| Compound | Case | Functional | Remark | Result |
|---|---|---|---|---|
| amorphous In-Ga-O with In:Ga = 1:1 | In atom (with a share of the trapped electrons; neighbours O at 2.08, 2.23, 2.29 and 2.34 Å; nearest metal In at 2.87 Å; 2.04 Å from the defect) at an O vacancy holding one H (charge -1; as H on metal; the missing O was bonded to 4 In; nearest metals In at 2.0 Å, In at 2.1 Å, In at 2.3 Å, In at 2.4 Å and In at 3.8 Å) | HSE06 ΔSCF on r²SCAN geometries | not checked against measurements; a learned potential made the glass; it may ionize in a larger cell; metals trap two of the electrons, and in HSE06 such forms are almost never as stable as charge +1; without the cell's charged background, about 0.2 eV higher per unit of positive charge | ΔEB(In 3d) with respect to the pristine-film In average -0.95 eV |
| amorphous In-Zn oxide (In:Zn = 1:2) | In atom (neighbours O at 2.05, 2.13, 2.14, 2.17 and 2.26 Å; nearest metal Zn at 3.18 Å; 2.47 Å from the defect) at interstitial H (charge +1; as a hydroxyl; nearest metals In at 2.5 Å, In at 2.5 Å, In at 2.6 Å, In at 2.7 Å and In at 3.5 Å) | HSE06 ΔSCF on r²SCAN geometries | not checked against measurements; a learned potential made the glass; includes a lasting rearrangement of the glass; without the cell's charged background, about 0.2 eV higher per unit of positive charge | ΔEB(In 3d) with respect to the pristine-film In average 0.23 eV |
| amorphous Al2O3 on amorphous In3GaZn2O8 | In atom (bonded to 5 O at 2.20 to 2.46 Å and 1 Al at 2.89 Å; 1.8 Å from the defect's centre; 1.0 Å into the amorphous In3GaZn2O8 from the interface) at an O vacancy (charge 0; 0.6 Å into the amorphous In3GaZn2O8 from the interface) in a stack | r²SCAN ΔSCF on HSE06 geometries | atoms' shifts narrowly missed their lab check; one small model of the interface | In 3d core-level shift relative to the same atom in the defect-free structure -0.47 eV |
| amorphous In-Ga-O with In:Ga = 1:2 | nearest metal to an H on metal at interstitial H (charge -1) | HSE06 ΔSCF on r²SCAN geometries | not checked against measurements; a learned potential made the glass; without the cell's charged background, about 0.2 eV higher per unit of positive charge; some sites include a lasting rearrangement of the glass; most sites probably have a lower form | In 3d binding energy minus its mean value in the defect-free film (minimum over 10 In sites) -0.74 eV; In 3d core-level shift (CLS) from the mean In 3d BE of the defect-free film, maximum across the 10 sites that are In 0.29 eV; In 3d XPS binding energy shift from the indium average of the defect-free film, mean of the 3 sites coordinated to 4 O and 1 H -0.02 eV; In 3d XPS binding energy shift from the indium average of the defect-free film, mean of the 6 sites coordinated to 5 O and 1 H -0.21 eV |
| amorphous In-Ga-O with In:Ga = 2:1 | In atom (with a share of the trapped electrons; neighbours O at 2.21, 2.25, 2.31, 2.35 and 2.40 Å; nearest metal In at 2.84 Å; 5.91 Å from the defect) at interstitial H (charge -1; as a hydroxyl; nearest metals In at 2.5 Å, In at 2.6 Å, In at 2.7 Å, Ga at 2.8 Å and Ga at 3.1 Å) | HSE06 ΔSCF on r²SCAN geometries | not checked against measurements; a learned potential made the glass; metals trap two of the electrons, and in HSE06 such forms are almost never as stable as charge +1; includes a lasting rearrangement of the glass; without the cell's charged background, about 0.2 eV higher per unit of positive charge | ΔEB(In 3d) with respect to the pristine-film In average -0.36 eV |
| non-crystalline In–Ga–Zn oxide with [In]:[Ga]:[Zn] = 2:1:3 | In atom (neighbours O at 2.06, 2.08, 2.16, 2.25 and 2.40 Å; nearest metal Zn at 3.23 Å; 2.36 Å from the defect) at interstitial H (charge +1; as a hydroxyl; nearest metals In at 2.4 Å, Zn at 2.4 Å, Zn at 2.5 Å, Zn at 2.6 Å and Zn at 2.7 Å) | r²SCAN ΔSCF | not checked against measurements; a learned potential made the glass; without the cell's charged background, about 0.2 eV higher per unit of positive charge | ΔEB(In 3d) with respect to the pristine-film In average 0.66 eV |
| low-density a-InGaZnO4 model with ρ = 4.75 g·cm⁻³ | In atom (with a share of the trapped electrons; neighbours O at 2.12, 2.13, 2.25, 2.28 and 2.37 Å; nearest metal In at 2.80 Å; 2.38 Å from the defect) at an O vacancy with one H 3.0 Å away (charge -1; as H on metal; the missing O was bonded to 2 In and 1 Zn; the metals nearest to the vacant site are In at 1.4 Å, In at 2.4 Å, Zn at 2.6 Å, Ga at 3.1 Å and In at 3.7 Å) | HSE06 ΔSCF on r²SCAN geometries | not checked against measurements; a learned potential made the glass; metals trap two of the electrons, and in HSE06 such forms are almost never as stable as charge +1; without the cell's charged background, about 0.2 eV higher per unit of positive charge | ΔEB(In 3d) with respect to the pristine-film In average -0.35 eV |
| amorphous In-Ga-O with In:Ga = 1:5 | In atom (with a share of the trapped electrons; neighbours O at 2.15, 2.17, 2.19 and 2.44 Å; H at 1.89 Å; nearest metal Ga at 2.66 Å; 1.74 Å from the defect) at an O vacancy holding one H (charge -1; as H on metal; the missing O was bonded to 1 In and 2 Ga; nearest metals Ga at 1.6 Å, In at 1.7 Å, Ga at 2.2 Å, Ga at 3.3 Å and In at 3.4 Å) | r²SCAN ΔSCF | not checked against measurements; a learned potential made the glass; metals trap two of the electrons, and in HSE06 such forms are almost never as stable as charge +1; includes a lasting rearrangement of the glass; without the cell's charged background, about 0.2 eV higher per unit of positive charge | ΔEB(In 3d) with respect to the pristine-film In average -0.53 eV |
| amorphous In-Ga-Zn oxide (In:Ga:Zn = 2:1:1) | In atom (with a share of the trapped electrons; neighbours O at 2.10, 2.14, 2.23 and 2.36 Å; nearest metal In at 2.86 Å; 3.39 Å from the defect) at interstitial H (charge -1; as a hydroxyl; nearest metals Zn at 2.6 Å, Ga at 2.7 Å, In at 2.7 Å, In at 2.7 Å and Zn at 3.1 Å) | r²SCAN ΔSCF | not checked against measurements; a learned potential made the glass; it may ionize in a larger cell; metals trap two of the electrons, and in HSE06 such forms are almost never as stable as charge +1; without the cell's charged background, about 0.2 eV higher per unit of positive charge | ΔEB(In 3d) with respect to the pristine-film In average -0.74 eV |
| Al2O3/cation-terminated In0.5Ga0.5As(001) | In atom (bonded to 2 O at 2.14 to 2.21 Å and 2 As at 2.57 to 2.61 Å; 3.1 Å from the defect's centre; 0.6 Å into the In0.5Ga0.5As from the interface) at an O vacancy (charge 0; at the interface) in a stack | PBEsol ΔSCF on HSE06 geometries | atoms' shifts narrowly missed their lab check; one small model of the interface; the alloy is an ordered stand-in; includes a wider rearrangement of the stack; its carriers may lie in a trap of the stack's own; atoms move off their sites | In 3d core-level shift relative to the same atom in the defect-free structure 0.23 eV; contribution of initial-state effects to the indium 3d XPS shift compared with the same atom without the defect 0.26 eV; core-hole screening contribution to the In 3d shift with respect to the same atom in the absence of the defect -0.03 eV |
| amorphous In-Zn oxide (In:Zn = 1:1) | nearest metal to an H on metal at an O vacancy holding two H (charge +2) | LAK ΔSCF on r²SCAN geometries | not checked against measurements; a learned potential made the glass; without the cell's charged background, about 0.2 eV higher per unit of positive charge; some sites include a lasting rearrangement of the glass | In 3d BE shift vs. the defect-free film's In mean (average of 4 In sites) 0.24 eV; In 3d binding energy minus its mean value in the defect-free film (minimum over 4 In sites) 0.01 eV; In 3d core-level shift (CLS) from the mean In 3d BE of the defect-free film, maximum across the 4 sites that are In 0.47 eV |
| amorphous In-Ga oxide (In:Ga = 3:1) | In atom (with a share of the trapped electrons; neighbours O at 2.04, 2.23, 2.25, 2.37 and 2.39 Å; nearest metal In at 2.87 Å; 1.96 Å from the defect) at an O vacancy (charge 0; the missing O was bonded to 3 In and 1 Ga; nearest metals In at 1.8 Å, In at 2.0 Å, Ga at 2.1 Å, In at 2.7 Å and Ga at 3.7 Å) | HSE06 ΔSCF on r²SCAN geometries | not checked against measurements; a learned potential made the glass; it may ionize in a larger cell | ΔEB(In 3d) with respect to the pristine-film In average -0.77 eV |
| non-crystalline In–Ga–Zn oxide with [In]:[Ga]:[Zn] = 3:2:1 | In atom (neighbours O at 2.00, 2.03, 2.11 and 2.14 Å; nearest metal In at 3.24 Å; 3.63 Å from the defect) at interstitial H (charge +1; as a hydroxyl; nearest metals Ga at 2.4 Å, Zn at 2.5 Å, Ga at 2.8 Å, Zn at 2.9 Å and Ga at 3.1 Å) | LAK ΔSCF on r²SCAN geometries | not checked against measurements; a learned potential made the glass; without the cell's charged background, about 0.2 eV higher per unit of positive charge | ΔEB(In 3d) with respect to the pristine-film In average 0.14 eV |
| amorphous In-Zn-O with In:Zn = 2:1 | In atom (neighbours O at 2.04, 2.05, 2.15, 2.31 and 2.34 Å; nearest metal In at 3.32 Å; 2.58 Å from the defect) at interstitial H (charge +1; as a hydroxyl; nearest metals In at 2.6 Å, In at 2.7 Å, In at 2.8 Å, In at 2.9 Å and In at 3.0 Å) | HSE06 ΔSCF on r²SCAN geometries | not checked against measurements; a learned potential made the glass; without the cell's charged background, about 0.2 eV higher per unit of positive charge | ΔEB(In 3d) with respect to the pristine-film In average 0.50 eV |